Simulation summary

Calculations on Fe₂VAl (I4/mmm) with DFT-r2SCAN yield a net spin moment of 0.00 μ_B/atom.
With DFT-r2SCAN, we obtain for SnB₂O₄ (Pbcn) a net spin moment of 0.00 μ_B/atom.